Task: estimate the r2SCAN result for Co impurity at the Σ9 (221)[1-10] symmetric tilt grain boundary in face-centered cubic Cu (substituting for Cu 3.4 Å from the boundary plane, one solute atom per 0.77 nm²) (remark: this method missed its lab check).
Answer: segregation energy relative to a substitutional site in bulk Cu (negative = favorable segregation) 0.01 eV